DFT results

When Re3Se4Cl (space group P-1, triclinic) is calculated with r²SCAN+rVV10, the magnetization M is 0.00 μB per atom. We ran r²SCAN+D4 on ScTeSe2 (space group Cmcm, orthorhombic) and found that its magnetization M is 0.00 μB per atom. We ran r2SCAN on Ti2TaMo2 (space group I4/mmm) (remark: the magnetic order is undecided) and found that its magnetization M is 0.16 μB per atom. When skippenite (Bi2TeSe2) is calculated with vdW-DF-cx, the magnetization M is 0.00 μB per atom. We ran r²SCAN+rVV10 on calcium scandate (space group Pnma, orthorhombic) and found that its magnetization M is 0.00 μB per atom. We ran r2SCAN on Mg8ZnN6 (space group P-1, triclinic) and found that its magnetization M is 0.00 μB per atom. When ZrNiSi2 (space group Cmcm, orthorhombic) is calculated with PBEsol, the magnetization M is 0.00 μB per atom. When NaFeSnO4 (space group Pnma, orthorhombic) is calculated with r²SCAN+U, the magnetization M is 0.00 μB per atom. We ran r2SCAN on GaTiTaO6 (space group P42nm) and found that its magnetization M is 0.00 μB per atom. We ran r²SCAN0 on BiMg15Si8O32 (space group R-3m, rhombohedral) (remark: the magnetic order is undecided) and found that its magnetization M is 0.02 μB per atom. We ran PBEsol on Nb16V15TeO80 (space group Cm, monoclinic) (remark: the magnetic order is undecided) and found that its magnetization M is 0.01 μB per atom. We ran r2SCAN on Ca2CdN2 (space group I4/mmm) and found that its magnetization M is 0.00 μB per atom. We ran r2SCAN on Zn5In2Te8 (space group I-4m2, tetragonal) and found that its magnetization M is 0.00 μB per atom. We ran r2SCAN on La4Mg3Al (space group R-3m) and found that its magnetization M is 0.00 μB per atom. We ran r2SCAN on Au3Al2 (space group Pnma, orthorhombic) and found that its magnetization M is 0.00 μB per atom. When Sr7Al12ReO24Se2 (space group Cm) is calculated with r2SCAN, the magnetization M is 0.07 μB per atom. When YAg16Al7B8O32 (space group I-4) is calculated with HSE06, the magnetization M is 0.00 μB per atom. We ran r2SCAN on Ca2Pt7AlAs3 (space group I-4m2, tetragonal) and found that its magnetization M is 0.00 μB per atom. When Ag32Zr8Se31S (space group Cm, monoclinic) is calculated with HSEsol, the magnetization M is 0.00 μB per atom. We ran HSEsol on Mg4Cd8Zn4Te15Se (space group P1, triclinic) and found that its magnetization M is 0.00 μB per atom. We ran r2SCAN on Ra2HoSbO6 (space group Fm-3m, cubic) (remark: 4f moments left out) and found that its magnetization M is 0.00 μB per atom. When Ag3Mn(IO3)6 (space group P-1) is calculated with r2SCAN (remark: the magnetic order is undecided), the magnetization M is 0.14 μB per atom. We ran optB86b-vdW on Na2Pt2Ge (space group P-3m1, trigonal) and found that its magnetization M is 0.00 μB per atom. When Sr2ScCrAsO3 (space group P4/nmm, tetragonal) is calculated with r2SCAN, the magnetization M is 0.00 μB per atom.